{"formula": "tungsten (W)", "sg": "Im-3m, No. 229", "case": "suspended (110)-oriented film, 1.12 nm in thickness,, number of atomic layers N = 5", "xc": "r2SCAN", "remark": "not checked against measurements", "energy ΔE above the bulk crystalline phase (T = 0 K) [eV/atom]": 0.631, "(E − E_bulk)/A at 0 K (A the nominal surface area) [J m-2]": 3.55}